Computed values

Compound; Space group; System; Theory; Remark; Result; measured
SnZnSe2; R3m; sheet, 4 layers; r2SCAN+D3(BJ); doubtful; electron affinity 6.38 eV; -
Ta3NbS8; P-3m1; sheet, 2 layers; rVV10; -; work function 5.34 eV; -
Mo1 Nb1 S3; P2_1/m; -; GFN1-xTB (tight binding); -; density of states within about 0.4 eV of the Fermi energy 0.492 states/eV per atom; -
(100)-oriented Au1 Si3 Sr1 surface; I4mm; 6.6 Å film; r2SCAN+D3(BJ); -; density of states within about 0.2 eV of the Fermi energy 0.451 states/eV per atom; -
(11-20)-oriented C1 Ti1 W1 surface; P3m1; 7.5 Å film; DFT-LDA; -; density of states within about 0.2 eV of the Fermi energy 0.822 states/eV per atom; -
Pt1 Se1 Te1; P-3m1; -; GGA-PBEsol; -; volume 21.8 Å³ per atom; -
Mo3 Nb1 Te8; Pm; -; PBE+D3(BJ); -; volume 24.4 Å³ per atom; -
wurtzite MgTe; P63mc; (10-10) surface, 4.0 Å film; GGA-PBE; -; computed bandgap 3.13 eV; bulk MgTe (β, wurtzite, P63mc): band gap 3.49 eV (direct)